When CaAuF6 (P-1) is calculated with r²SCAN, the band-gap shift per unit pressure is 3.8 meV/GPa, the calculated hydrostatic deformation potential of the gap (dE_g/dlnV) is -0.14 eV, the calculated logarithmic volume derivative of the minimum direct bandgap is -0.26 eV, the d ln M/d ln V is -0.08 and the bulk modulus under hydrostatic loading is 36.6 GPa.

We ran HSE on NbNiSe5 (Cmcm) and found that its calculated band-gap energy is 0.00 eV.